Relaxed structures from a DFT study of SiH2(NHtBu)2 adsorbed on fluorinated rutile SnO2(110), with 4.7 terminal F and 4.7 bridging F per nm²

They can include metastable forms and reference structures, such as a clean host or a free molecule. Learned potentials proposed many of the starting structures, and made any amorphous part.

A slab (C8F32H22N2O112SiSn64), relaxed in r2SCAN+rVV10 with the first 104 atoms held:
241
Lattice="14.4465 0 0 -6.2327 11.8843 0 0 0 38" pbc="T T F"
F 0.001 -0.001 5
F 2.834 1.485 5
F 5.666 2.97 5
F 8.499 4.456 5
F -3.115 5.941 5
F -0.283 7.427 5
F 2.55 8.912 5
F 5.382 10.398 5
F 7.221 0.004 5.769
F 10.053 1.489 5.769
F -1.56 2.974 5.769
F 1.272 4.46 5.769
F 4.104 5.946 5.769
F 6.937 7.431 5.769
F -4.677 8.917 5.769
F -1.844 10.402 5.769
Sn -0.003 0.004 6.896
Sn 2.83 1.49 6.896
Sn 5.662 2.975 6.896
Sn 8.495 4.461 6.896
Sn -3.119 5.946 6.896
Sn -0.287 7.432 6.896
Sn 2.546 8.918 6.896
Sn 5.378 10.403 6.896
O 12.404 0.45 7.004
O 4.869 1.046 7.01
O 0.79 1.935 7.004
O 7.701 2.531 7.01
O 3.623 3.421 7.004
O 10.534 4.017 7.01
O 6.455 4.906 7.004
O -1.08 5.502 7.01
O 9.288 6.392 7.004
O 1.752 6.988 7.01
O -2.326 7.877 7.004
O 4.585 8.473 7.01
O 0.506 9.363 7.004
O 7.417 9.959 7.01
O 3.339 10.848 7.004
O -4.197 11.444 7.01
Sn 8.637 0.747 7.099
Sn 11.469 2.233 7.099
Sn -0.145 3.718 7.099
Sn 2.688 5.204 7.099
Sn 5.52 6.689 7.099
Sn 8.353 8.175 7.099
Sn -3.261 9.661 7.099
Sn -0.429 11.146 7.099
O 7.22 0.006 8.351
O 10.052 1.491 8.351
O -1.562 2.977 8.351
O 1.271 4.463 8.351
O 4.103 5.948 8.351
O 6.936 7.434 8.351
O -4.678 8.919 8.351
O -1.845 10.405 8.351
O -0.003 0.005 8.982
O 2.829 1.491 8.982
O 5.662 2.977 8.982
O 8.494 4.462 8.982
O -3.12 5.948 8.982
O -0.287 7.433 8.982
O 2.546 8.919 8.982
O 5.378 10.404 8.982
Sn 1.414 0.747 10.277
Sn 4.246 2.232 10.277
Sn 7.079 3.718 10.277
Sn 9.912 5.204 10.277
Sn -1.702 6.689 10.277
Sn 1.13 8.175 10.277
Sn 3.963 9.66 10.277
Sn 6.795 11.146 10.277
Sn 7.221 0.004 10.414
O 5.2 0.414 10.362
O 12.073 1.081 10.362
Sn 10.053 1.49 10.414
O 8.033 1.899 10.362
O 0.459 2.567 10.362
Sn -1.561 2.976 10.414
O 10.865 3.385 10.362
O 3.292 4.052 10.362
Sn 1.272 4.461 10.414
O -0.749 4.87 10.362
O 6.125 5.538 10.362
Sn 4.104 5.947 10.414
O 2.084 6.356 10.362
O 8.957 7.024 10.362
Sn 6.937 7.432 10.414
O 4.916 7.842 10.362
O -2.657 8.509 10.362
Sn -4.677 8.918 10.414
O 7.749 9.327 10.362
O 0.176 9.995 10.362
Sn -1.845 10.403 10.414
O -3.865 10.813 10.362
O 3.008 11.48 10.362
O -0.003 0.005 11.594
O 2.83 1.49 11.594
O 5.662 2.976 11.594
O 8.495 4.461 11.594
O -3.119 5.947 11.594
O -0.286 7.433 11.594
O 2.546 8.918 11.594
O 5.378 10.404 11.594
O 7.221 0.004 12.456
O 10.058 1.491 12.458
O -1.56 2.975 12.462
O 1.272 4.46 12.461
O 4.105 5.946 12.461
O 6.938 7.432 12.462
O 9.767 8.916 12.461
O -1.848 10.401 12.458
Sn -0.003 0.003 13.63
Sn 2.829 1.489 13.627
Sn 5.664 2.975 13.626
Sn 8.496 4.462 13.629
Sn -3.118 5.945 13.631
Sn -0.287 7.431 13.629
Sn 2.547 8.917 13.627
Sn 5.379 10.403 13.629
O 12.424 0.413 13.703
O 4.85 1.08 13.698
O 0.808 1.897 13.702
O 7.685 2.567 13.696
O 3.643 3.383 13.705
O 10.516 4.051 13.701
O 6.476 4.869 13.703
O -1.099 5.537 13.701
O 9.309 6.356 13.704
O 1.733 7.023 13.703
O -2.308 7.84 13.702
O 4.567 8.509 13.702
O 0.526 9.327 13.7
O 7.398 9.994 13.703
O 3.358 10.812 13.7
O -4.216 11.478 13.7
Sn 8.64 0.749 13.76
Sn 11.472 2.233 13.774
Sn -0.144 3.718 13.776
Sn 2.688 5.203 13.775
Sn 5.521 6.689 13.775
Sn 8.353 8.174 13.778
Sn -3.264 9.658 13.772
Sn -0.431 11.144 13.762
O 7.222 0.008 15.064
O 10.052 1.487 15.077
O 12.883 2.976 15.085
O 1.27 4.461 15.081
O 4.104 5.948 15.08
O 6.937 7.432 15.083
O -4.676 8.92 15.086
O -1.843 10.401 15.074
O 14.444 -0.001 15.708
O 2.827 1.482 15.701
O 5.673 2.967 15.699
O 8.501 4.457 15.706
O -3.116 5.941 15.709
O -0.291 7.431 15.705
O 2.546 8.92 15.702
O 5.376 10.407 15.707
Sn 1.413 0.745 16.949
Sn 4.245 2.234 16.933
Sn 7.079 3.721 16.947
Sn 1.132 8.168 16.943
Sn 3.963 9.655 16.946
Sn 9.912 5.203 16.954
Sn -1.701 6.686 16.956
Sn 6.795 11.143 16.954
Sn 7.217 0.005 17.123
O 5.18 0.447 17.063
O 12.085 1.041 17.082
O 8.017 1.933 17.082
O 0.477 2.527 17.068
O 10.841 3.411 17.091
O 3.312 4.015 17.056
O -0.766 4.903 17.082
O 6.144 5.501 17.066
O 2.065 6.387 17.071
O 8.979 6.988 17.077
O 4.898 7.874 17.072
O -2.633 8.475 17.083
O 7.732 9.362 17.076
O 0.204 9.96 17.063
Sn -1.838 10.398 17.147
O -3.871 10.85 17.093
O 3.021 11.442 17.088
Sn 10.054 1.486 17.151
Sn -1.559 2.974 17.165
Sn 1.274 4.457 17.161
Sn 4.105 5.944 17.16
Sn 6.938 7.43 17.163
Sn -4.677 8.918 17.166
F -0.002 0.003 18.296
F 2.834 1.498 18.291
F 5.654 2.973 18.282
F 8.494 4.456 18.296
F 11.328 5.944 18.297
F -0.283 7.438 18.294
F 2.544 8.913 18.291
F 5.371 10.404 18.299
F 7.179 0.04 19.049
F 10.021 1.442 19.081
F 12.875 2.952 19.072
F 1.293 4.432 19.067
F 4.106 5.93 19.066
F 6.936 7.432 19.068
F -4.655 8.941 19.074
F -1.736 10.418 19.065
H 2.917 0.162 20.313
H 3.288 10.616 20.283
H 6.982 2.732 20.476
H 8.893 1.036 20.608
H -0.806 11.832 20.552
H 1.671 10.093 20.777
H 3.494 2.572 20.878
C 2.668 10.345 21.139
N 5.402 0.698 21.237
N 8.318 0.809 21.419
H -2.809 10.734 21.374
C -3.134 11.775 21.352
Si 6.82 1.664 21.482
H 3.109 9.476 21.632
H 10.879 0.269 21.736
C 3.662 2.271 21.913
H -4.073 11.856 21.902
C 4.138 0.814 21.98
C 2.596 11.531 22.121
H 4.388 2.956 22.358
H 2.724 2.381 22.461
C 4.026 11.867 22.587
H 6.658 2.262 22.83
H 0.703 10.924 22.972
H 4.471 10.993 23.065
H 10.24 0.809 23.298
C 1.709 11.188 23.306
C 4.331 0.403 23.452
H -1.601 11.241 23.518
H 2.121 10.335 23.845
H 5.087 1.021 23.937
H 7.868 0.145 23.999
H 3.388 0.526 23.988

A slab (C8F32H22N2O112SiSn64), relaxed in r2SCAN+rVV10 with the first 104 atoms held:
241
Lattice="14.4465 0 0 -6.2327 11.8843 0 0 0 38" pbc="T T F"
F 0.001 -0.001 5
F 2.834 1.485 5
F 5.666 2.97 5
F 8.499 4.456 5
F -3.115 5.941 5
F -0.283 7.427 5
F 2.55 8.912 5
F 5.382 10.398 5
F 7.221 0.004 5.769
F 10.053 1.489 5.769
F -1.56 2.974 5.769
F 1.272 4.46 5.769
F 4.104 5.946 5.769
F 6.937 7.431 5.769
F -4.677 8.917 5.769
F -1.844 10.402 5.769
Sn -0.003 0.004 6.896
Sn 2.83 1.49 6.896
Sn 5.662 2.975 6.896
Sn 8.495 4.461 6.896
Sn -3.119 5.946 6.896
Sn -0.287 7.432 6.896
Sn 2.546 8.918 6.896
Sn 5.378 10.403 6.896
O 12.404 0.45 7.004
O 4.869 1.046 7.01
O 0.79 1.935 7.004
O 7.701 2.531 7.01
O 3.623 3.421 7.004
O 10.534 4.017 7.01
O 6.455 4.906 7.004
O -1.08 5.502 7.01
O 9.288 6.392 7.004
O 1.752 6.988 7.01
O -2.326 7.877 7.004
O 4.585 8.473 7.01
O 0.506 9.363 7.004
O 7.417 9.959 7.01
O 3.339 10.848 7.004
O -4.197 11.444 7.01
Sn 8.637 0.747 7.099
Sn 11.469 2.233 7.099
Sn -0.145 3.718 7.099
Sn 2.688 5.204 7.099
Sn 5.52 6.689 7.099
Sn 8.353 8.175 7.099
Sn -3.261 9.661 7.099
Sn -0.429 11.146 7.099
O 7.22 0.006 8.351
O 10.052 1.491 8.351
O -1.562 2.977 8.351
O 1.271 4.463 8.351
O 4.103 5.948 8.351
O 6.936 7.434 8.351
O -4.678 8.919 8.351
O -1.845 10.405 8.351
O -0.003 0.005 8.982
O 2.829 1.491 8.982
O 5.662 2.977 8.982
O 8.494 4.462 8.982
O -3.12 5.948 8.982
O -0.287 7.433 8.982
O 2.546 8.919 8.982
O 5.378 10.404 8.982
Sn 1.414 0.747 10.277
Sn 4.246 2.232 10.277
Sn 7.079 3.718 10.277
Sn 9.912 5.204 10.277
Sn -1.702 6.689 10.277
Sn 1.13 8.175 10.277
Sn 3.963 9.66 10.277
Sn 6.795 11.146 10.277
Sn 7.221 0.004 10.414
O 5.2 0.414 10.362
O 12.073 1.081 10.362
Sn 10.053 1.49 10.414
O 8.033 1.899 10.362
O 0.459 2.567 10.362
Sn -1.561 2.976 10.414
O 10.865 3.385 10.362
O 3.292 4.052 10.362
Sn 1.272 4.461 10.414
O -0.749 4.87 10.362
O 6.125 5.538 10.362
Sn 4.104 5.947 10.414
O 2.084 6.356 10.362
O 8.957 7.024 10.362
Sn 6.937 7.432 10.414
O 4.916 7.842 10.362
O -2.657 8.509 10.362
Sn -4.677 8.918 10.414
O 7.749 9.327 10.362
O 0.176 9.995 10.362
Sn -1.845 10.403 10.414
O -3.865 10.813 10.362
O 3.008 11.48 10.362
O -0.003 0.005 11.594
O 2.83 1.49 11.594
O 5.662 2.976 11.594
O 8.495 4.461 11.594
O -3.119 5.947 11.594
O -0.286 7.433 11.594
O 2.546 8.918 11.594
O 5.378 10.404 11.594
O 7.221 0.002 12.461
O 10.052 1.487 12.459
O -1.559 2.973 12.457
O 1.275 4.46 12.459
O 4.106 5.945 12.461
O 6.937 7.43 12.46
O -4.677 8.916 12.459
O -1.843 10.402 12.46
Sn -0.002 0.003 13.625
Sn 2.833 1.49 13.625
Sn 5.664 2.976 13.629
Sn 8.496 4.46 13.63
Sn -3.118 5.946 13.629
Sn -0.286 7.431 13.63
Sn 2.545 8.917 13.63
Sn 5.378 10.401 13.627
O 12.424 0.412 13.701
O 4.853 1.081 13.696
O 0.812 1.898 13.703
O 7.684 2.567 13.698
O 3.644 3.385 13.702
O 10.516 4.052 13.697
O 6.477 4.87 13.704
O -1.098 5.537 13.697
O 9.309 6.355 13.703
O 1.734 7.023 13.698
O -2.306 7.84 13.703
O 4.565 8.508 13.697
O 0.525 9.325 13.704
O 7.398 9.993 13.697
O 3.357 10.812 13.703
O -4.214 11.48 13.697
Sn 8.636 0.746 13.775
Sn 11.468 2.231 13.766
Sn -0.141 3.719 13.768
Sn 2.69 5.205 13.775
Sn 5.521 6.689 13.776
Sn 8.352 8.174 13.772
Sn -3.26 9.66 13.77
Sn -0.428 11.146 13.775
O 7.218 0.007 15.082
O 10.052 1.496 15.078
O -1.564 2.98 15.068
O 1.268 4.468 15.079
O 4.104 5.948 15.082
O 6.938 7.434 15.081
O -4.677 8.919 15.076
O -1.847 10.404 15.08
O 2.843 1.486 15.697
O 5.671 2.972 15.705
O 8.503 4.452 15.707
O -3.115 5.939 15.706
O -0.285 7.422 15.707
O 2.545 8.911 15.705
O 5.377 10.394 15.701
O -6.231 11.879 15.696
Sn 1.421 0.749 16.927
Sn 4.253 2.234 16.948
Sn 6.794 11.14 16.936
O 12.094 1.04 17.048
O 0.483 2.53 17.039
Sn 7.083 3.717 16.954
Sn 9.915 5.201 16.951
Sn -1.702 6.685 16.952
Sn 1.129 8.171 16.953
Sn 3.96 9.656 16.95
O 5.181 0.446 17.078
O 8.02 1.933 17.083
Sn -1.554 2.965 17.135
O 10.859 3.417 17.095
O 3.312 4.015 17.064
O -0.773 4.895 17.095
O 6.149 5.501 17.072
O 2.063 6.386 17.082
O 8.979 6.986 17.07
O 4.899 7.875 17.073
O -2.639 8.47 17.071
Sn -4.675 8.913 17.149
O 7.735 9.364 17.073
O 0.193 9.955 17.069
O -3.885 10.846 17.08
O 3.026 11.442 17.065
Sn 7.221 0.002 17.162
Sn 10.055 1.484 17.155
Sn 1.275 4.458 17.159
Sn 4.107 5.945 17.162
Sn 6.938 7.431 17.162
Sn -1.843 10.4 17.158
F -0.012 0.049 18.274
F 2.826 1.498 18.282
F 5.664 2.974 18.293
F 8.503 4.46 18.296
F -3.119 5.947 18.298
F -0.291 7.428 18.295
F 2.543 8.916 18.293
F 5.374 10.411 18.29
F 10.103 1.464 19.065
F 12.942 2.85 19.057
F 1.255 4.407 19.068
F 4.106 5.936 19.067
F 6.946 7.454 19.069
F 9.763 8.921 19.064
F -1.851 10.387 19.07
F 0.989 11.882 19.069
H -4.5 11.164 20.003
H 7.473 10.387 20.064
H 13.222 1.135 20.319
H 3.089 0.181 20.661
H 1.451 0.841 20.832
C -4.189 11.805 20.828
H 11.42 2.731 20.892
N 13.125 0.707 21.236
H -0.552 3.272 21.195
H -3.827 9.135 21.266
Si 7.304 10.921 21.429
H 10.65 1.497 21.892
C 11.401 2.287 21.886
H -2.438 10.016 21.919
C -3.486 9.764 22.087
C -4.322 11.058 22.147
C 12.79 1.712 22.242
C -0.619 2.842 22.195
H 6.254 10.209 22.186
N 8.73 10.679 22.376
H 0.366 2.464 22.474
H 11.132 3.049 22.619
H -0.899 3.633 22.894
H -3.571 9.213 23.026
H 3.453 0.285 23.18
C 2.398 0.042 23.312
H 8.602 10.229 23.275
H 1.83 0.972 23.362
C 12.74 1.09 23.631
H 11.996 0.293 23.685
H 13.715 0.683 23.913
H -3.946 11.399 24.263
H 12.469 1.853 24.36

A slab (C8F32H22N2O112SiSn64), relaxed in r2SCAN+rVV10 with the first 104 atoms held:
241
Lattice="14.4465 0 0 -6.2327 11.8843 0 0 0 38" pbc="T T F"
F 0.001 -0.001 5
F 2.834 1.485 5
F 5.666 2.97 5
F 8.499 4.456 5
F -3.115 5.941 5
F -0.283 7.427 5
F 2.55 8.912 5
F 5.382 10.398 5
F 7.221 0.004 5.769
F 10.053 1.489 5.769
F -1.56 2.974 5.769
F 1.272 4.46 5.769
F 4.104 5.946 5.769
F 6.937 7.431 5.769
F -4.677 8.917 5.769
F -1.844 10.402 5.769
Sn -0.003 0.004 6.896
Sn 2.83 1.49 6.896
Sn 5.662 2.975 6.896
Sn 8.495 4.461 6.896
Sn -3.119 5.946 6.896
Sn -0.287 7.432 6.896
Sn 2.546 8.918 6.896
Sn 5.378 10.403 6.896
O 12.404 0.45 7.004
O 4.869 1.046 7.01
O 0.79 1.935 7.004
O 7.701 2.531 7.01
O 3.623 3.421 7.004
O 10.534 4.017 7.01
O 6.455 4.906 7.004
O -1.08 5.502 7.01
O 9.288 6.392 7.004
O 1.752 6.988 7.01
O -2.326 7.877 7.004
O 4.585 8.473 7.01
O 0.506 9.363 7.004
O 7.417 9.959 7.01
O 3.339 10.848 7.004
O -4.197 11.444 7.01
Sn 8.637 0.747 7.099
Sn 11.469 2.233 7.099
Sn -0.145 3.718 7.099
Sn 2.688 5.204 7.099
Sn 5.52 6.689 7.099
Sn 8.353 8.175 7.099
Sn -3.261 9.661 7.099
Sn -0.429 11.146 7.099
O 7.22 0.006 8.351
O 10.052 1.491 8.351
O -1.562 2.977 8.351
O 1.271 4.463 8.351
O 4.103 5.948 8.351
O 6.936 7.434 8.351
O -4.678 8.919 8.351
O -1.845 10.405 8.351
O -0.003 0.005 8.982
O 2.829 1.491 8.982
O 5.662 2.977 8.982
O 8.494 4.462 8.982
O -3.12 5.948 8.982
O -0.287 7.433 8.982
O 2.546 8.919 8.982
O 5.378 10.404 8.982
Sn 1.414 0.747 10.277
Sn 4.246 2.232 10.277
Sn 7.079 3.718 10.277
Sn 9.912 5.204 10.277
Sn -1.702 6.689 10.277
Sn 1.13 8.175 10.277
Sn 3.963 9.66 10.277
Sn 6.795 11.146 10.277
Sn 7.221 0.004 10.414
O 5.2 0.414 10.362
O 12.073 1.081 10.362
Sn 10.053 1.49 10.414
O 8.033 1.899 10.362
O 0.459 2.567 10.362
Sn -1.561 2.976 10.414
O 10.865 3.385 10.362
O 3.292 4.052 10.362
Sn 1.272 4.461 10.414
O -0.749 4.87 10.362
O 6.125 5.538 10.362
Sn 4.104 5.947 10.414
O 2.084 6.356 10.362
O 8.957 7.024 10.362
Sn 6.937 7.432 10.414
O 4.916 7.842 10.362
O -2.657 8.509 10.362
Sn -4.677 8.918 10.414
O 7.749 9.327 10.362
O 0.176 9.995 10.362
Sn -1.845 10.403 10.414
O -3.865 10.813 10.362
O 3.008 11.48 10.362
O -0.003 0.005 11.594
O 2.83 1.49 11.594
O 5.662 2.976 11.594
O 8.495 4.461 11.594
O -3.119 5.947 11.594
O -0.286 7.433 11.594
O 2.546 8.918 11.594
O 5.378 10.404 11.594
O 7.22 0.002 12.459
O 10.056 1.489 12.459
O -1.559 2.974 12.46
O 1.273 4.46 12.461
O 4.103 5.945 12.46
O 6.937 7.431 12.459
O -4.676 8.918 12.459
O -1.844 10.401 12.46
Sn -0.001 0.004 13.625
Sn 2.831 1.491 13.629
Sn 5.663 2.975 13.63
Sn 8.495 4.46 13.629
Sn -3.119 5.945 13.63
Sn -0.288 7.431 13.63
Sn 2.545 8.916 13.628
Sn 5.378 10.402 13.626
O 12.424 0.412 13.705
O 4.851 1.081 13.698
O 0.811 1.899 13.702
O 7.683 2.567 13.698
O 3.644 3.385 13.705
O 10.515 4.052 13.7
O 6.475 4.87 13.703
O -1.099 5.538 13.698
O 9.307 6.355 13.703
O 1.733 7.023 13.701
O -2.309 7.84 13.703
O 4.566 8.507 13.697
O 0.525 9.326 13.705
O 7.399 9.994 13.699
O 3.357 10.811 13.701
O -4.213 11.48 13.696
Sn 8.637 0.747 13.766
Sn 11.471 2.233 13.772
Sn -0.144 3.719 13.774
Sn 2.688 5.204 13.777
Sn 5.519 6.688 13.769
Sn 8.353 8.175 13.768
Sn -3.261 9.661 13.773
Sn -0.43 11.145 13.773
O 7.219 0.012 15.074
O 10.048 1.494 15.075
O -1.565 2.983 15.08
O 1.27 4.464 15.082
O 4.106 5.949 15.082
O 6.936 7.433 15.073
O 9.767 8.918 15.078
O -1.848 10.404 15.082
O 2.838 1.485 15.704
O 5.671 2.97 15.708
O 8.497 4.455 15.707
O 11.328 5.94 15.708
O -0.292 7.427 15.705
O 2.547 8.91 15.703
O 5.377 10.393 15.701
O -6.224 11.882 15.695
Sn 1.418 0.749 16.945
Sn 1.126 8.171 16.945
Sn 3.959 9.656 16.948
Sn 6.797 11.147 16.927
O 12.096 1.044 17.039
Sn 4.249 2.233 16.953
Sn 7.082 3.716 16.955
Sn 9.912 5.198 16.952
Sn -1.705 6.686 16.956
Sn 7.22 0 17.145
O 5.185 0.448 17.077
Sn 10.061 1.479 17.148
O 8.025 1.932 17.102
O 0.481 2.53 17.059
O 10.843 3.41 17.096
O 3.315 4.016 17.068
O -0.77 4.902 17.082
O 6.149 5.505 17.079
O 2.066 6.391 17.073
O 8.973 6.985 17.072
Sn 6.938 7.428 17.143
O 4.903 7.878 17.081
O -2.645 8.47 17.081
O 7.726 9.36 17.074
O 0.192 9.957 17.062
O -3.887 10.844 17.081
O 3.025 11.439 17.056
Sn -1.557 2.972 17.159
Sn 1.273 4.46 17.161
Sn 4.104 5.945 17.161
Sn 9.768 8.916 17.154
Sn -1.846 10.402 17.162
F 14.435 0.012 18.276
F 2.831 1.488 18.291
F 5.667 2.976 18.296
F 8.495 4.463 18.299
F 11.321 5.945 18.297
F -0.289 7.434 18.293
F 2.531 8.928 18.29
F 5.377 10.427 18.293
F 10.128 1.369 19.066
F 12.889 2.921 19.067
F 1.277 4.452 19.066
F 4.118 5.954 19.068
F 6.959 7.466 19.065
F 9.718 8.918 19.07
F -1.842 10.396 19.07
F 1.002 11.863 19.058
H 4.431 8.572 20.097
H 6.963 9.026 20.316
H -5.559 10.738 20.419
H 4.342 11.672 20.62
H 8.397 0.932 20.758
H 1.445 10.409 20.895
H 13.966 0.092 20.973
N 6.557 9.54 21.096
Si 4.845 9.403 21.244
N 4.059 10.949 21.275
C 8.384 11.159 21.289
H 8.962 8.488 21.467
C 8.75 0.885 21.786
H 9.584 1.579 21.903
C 1.78 10.368 21.931
C 7.569 10.069 22.004
H -5.304 11.556 21.967
C 2.943 11.351 22.146
H 2.073 9.343 22.175
H 7.943 1.202 22.447
C 8.512 8.907 22.368
H 4.467 8.737 22.514
H 0.946 10.639 22.581
H 7.961 8.122 22.889
H 9.311 9.273 23.015
H 6.255 11.474 22.992
C 6.915 10.644 23.25
C 3.364 11.321 23.627
H 10.394 0.156 23.812
H 6.334 9.888 23.782
H 3.704 10.329 23.925
H 7.682 11.02 23.927
H 2.506 11.589 24.245

A slab (C8F32H22N2O112SiSn64), relaxed in r2SCAN+rVV10 with the first 104 atoms held:
241
Lattice="14.4465 0 0 -6.2327 11.8843 0 0 0 38" pbc="T T F"
F 0.001 -0.001 5
F 2.834 1.485 5
F 5.666 2.97 5
F 8.499 4.456 5
F -3.115 5.941 5
F -0.283 7.427 5
F 2.55 8.912 5
F 5.382 10.398 5
F 7.221 0.004 5.769
F 10.053 1.489 5.769
F -1.56 2.974 5.769
F 1.272 4.46 5.769
F 4.104 5.946 5.769
F 6.937 7.431 5.769
F -4.677 8.917 5.769
F -1.844 10.402 5.769
Sn -0.003 0.004 6.896
Sn 2.83 1.49 6.896
Sn 5.662 2.975 6.896
Sn 8.495 4.461 6.896
Sn -3.119 5.946 6.896
Sn -0.287 7.432 6.896
Sn 2.546 8.918 6.896
Sn 5.378 10.403 6.896
O 12.404 0.45 7.004
O 4.869 1.046 7.01
O 0.79 1.935 7.004
O 7.701 2.531 7.01
O 3.623 3.421 7.004
O 10.534 4.017 7.01
O 6.455 4.906 7.004
O -1.08 5.502 7.01
O 9.288 6.392 7.004
O 1.752 6.988 7.01
O -2.326 7.877 7.004
O 4.585 8.473 7.01
O 0.506 9.363 7.004
O 7.417 9.959 7.01
O 3.339 10.848 7.004
O -4.197 11.444 7.01
Sn 8.637 0.747 7.099
Sn 11.469 2.233 7.099
Sn -0.145 3.718 7.099
Sn 2.688 5.204 7.099
Sn 5.52 6.689 7.099
Sn 8.353 8.175 7.099
Sn -3.261 9.661 7.099
Sn -0.429 11.146 7.099
O 7.22 0.006 8.351
O 10.052 1.491 8.351
O -1.562 2.977 8.351
O 1.271 4.463 8.351
O 4.103 5.948 8.351
O 6.936 7.434 8.351
O -4.678 8.919 8.351
O -1.845 10.405 8.351
O -0.003 0.005 8.982
O 2.829 1.491 8.982
O 5.662 2.977 8.982
O 8.494 4.462 8.982
O -3.12 5.948 8.982
O -0.287 7.433 8.982
O 2.546 8.919 8.982
O 5.378 10.404 8.982
Sn 1.414 0.747 10.277
Sn 4.246 2.232 10.277
Sn 7.079 3.718 10.277
Sn 9.912 5.204 10.277
Sn -1.702 6.689 10.277
Sn 1.13 8.175 10.277
Sn 3.963 9.66 10.277
Sn 6.795 11.146 10.277
Sn 7.221 0.004 10.414
O 5.2 0.414 10.362
O 12.073 1.081 10.362
Sn 10.053 1.49 10.414
O 8.033 1.899 10.362
O 0.459 2.567 10.362
Sn -1.561 2.976 10.414
O 10.865 3.385 10.362
O 3.292 4.052 10.362
Sn 1.272 4.461 10.414
O -0.749 4.87 10.362
O 6.125 5.538 10.362
Sn 4.104 5.947 10.414
O 2.084 6.356 10.362
O 8.957 7.024 10.362
Sn 6.937 7.432 10.414
O 4.916 7.842 10.362
O -2.657 8.509 10.362
Sn -4.677 8.918 10.414
O 7.749 9.327 10.362
O 0.176 9.995 10.362
Sn -1.845 10.403 10.414
O -3.865 10.813 10.362
O 3.008 11.48 10.362
O -0.003 0.005 11.594
O 2.83 1.49 11.594
O 5.662 2.976 11.594
O 8.495 4.461 11.594
O -3.119 5.947 11.594
O -0.286 7.433 11.594
O 2.546 8.918 11.594
O 5.378 10.404 11.594
O 7.221 0.005 12.457
O 10.056 1.492 12.459
O -1.56 2.975 12.461
O 1.272 4.461 12.461
O 4.104 5.946 12.46
O 6.937 7.432 12.46
O -4.676 8.918 12.461
O -1.847 10.402 12.459
Sn -0.004 0.005 13.63
Sn 2.829 1.489 13.629
Sn 5.661 2.975 13.625
Sn 8.496 4.462 13.624
Sn -3.117 5.948 13.627
Sn -0.285 7.432 13.63
Sn 2.547 8.918 13.629
Sn 5.379 10.403 13.63
O 12.423 0.414 13.702
O 4.849 1.08 13.697
O 0.81 1.899 13.703
O 7.682 2.566 13.698
O 3.641 3.383 13.701
O 10.517 4.054 13.699
O 6.475 4.869 13.701
O -1.097 5.538 13.699
O 9.309 6.356 13.7
O 1.735 7.024 13.702
O -2.305 7.843 13.7
O 4.566 8.51 13.701
O 0.526 9.327 13.7
O 7.399 9.995 13.7
O 3.359 10.813 13.7
O -4.216 11.479 13.701
Sn 8.64 0.749 13.766
Sn 11.471 2.234 13.775
Sn -0.144 3.719 13.776
Sn 2.688 5.204 13.775
Sn 5.52 6.689 13.772
Sn 8.354 8.176 13.772
Sn -3.262 9.66 13.776
Sn -0.43 11.145 13.764
O 7.221 0.003 15.067
O 10.052 1.49 15.079
O -1.56 2.973 15.083
O 1.272 4.462 15.082
O 4.104 5.948 15.08
O 6.936 7.436 15.077
O -4.677 8.919 15.082
O -1.843 10.408 15.08
O 14.441 0.005 15.708
O 2.831 1.481 15.706
O 5.658 2.969 15.696
O 8.499 4.458 15.692
O -3.112 5.95 15.701
O -0.284 7.434 15.706
O 2.547 8.921 15.706
O 5.379 10.404 15.706
Sn 4.243 2.232 16.946
Sn 7.075 3.72 16.926
Sn 9.915 5.205 16.934
Sn 1.412 0.746 16.953
Sn -1.699 6.69 16.953
Sn 1.134 8.173 16.95
Sn 3.965 9.659 16.95
Sn 6.793 11.147 16.955
Sn 7.225 0.001 17.131
O 5.19 0.45 17.088
O 12.083 1.045 17.09
O 8.004 1.931 17.064
O 0.477 2.529 17.073
O 10.845 3.42 17.066
O 3.312 4.015 17.064
O -0.765 4.906 17.073
O 6.148 5.504 17.06
O 2.071 6.391 17.078
O 8.976 6.985 17.063
O 4.9 7.876 17.079
O -2.635 8.474 17.073
O 7.731 9.362 17.076
O 0.199 9.962 17.074
O -3.882 10.846 17.081
O 3.029 11.447 17.076
Sn 10.049 1.496 17.159
Sn -1.56 2.977 17.163
Sn 1.273 4.46 17.162
Sn 4.107 5.943 17.16
Sn 6.939 7.434 17.152
Sn -4.676 8.915 17.162
Sn -1.844 10.401 17.157
F 14.443 0.003 18.295
F 2.832 1.488 18.294
F 5.665 2.981 18.281
F 8.493 4.453 18.264
F 11.325 5.946 18.288
F -0.283 7.438 18.294
F 2.546 8.923 18.294
F 5.376 10.403 18.297
F 9.969 1.533 19.075
F 12.861 2.982 19.069
F 1.282 4.454 19.067
F 4.144 5.919 19.068
F 6.963 7.419 19.066
F 9.776 8.893 19.07
F -1.817 10.412 19.069
F 1.022 11.878 19.059
H 5.194 0.879 19.985
H 6.88 5.449 20.225
H 6.996 3.666 20.381
H 9.445 5.61 20.448
H 9.547 3.843 20.523
H 7.487 0.942 20.712
H 4.921 2.354 20.945
C 6.907 4.611 20.923
C 4.923 1.264 20.968
H -0.074 10.71 21.034
C 9.42 4.75 21.118
H 3.915 0.912 21.196
H 5.965 4.599 21.475
N 7.264 1.156 21.684
H 10.263 4.826 21.807
H 9.725 1.844 21.871
C 8.102 4.758 21.887
H 7.934 6.907 21.947
C 5.904 0.745 22.024
C -0.358 11.084 22.017
H -1.372 10.743 22.234
Si 8.466 1.981 22.619
C 7.955 6.075 22.652
H 0.326 10.688 22.769
N 8.093 3.662 22.863
H 7.021 6.092 23.221
H 8.79 6.215 23.34
C 5.51 1.263 23.402
H 5.512 2.356 23.419
H 4.5 0.929 23.64
H 7.466 3.86 23.634
H 8.517 1.414 23.983
H 6.179 0.893 24.181
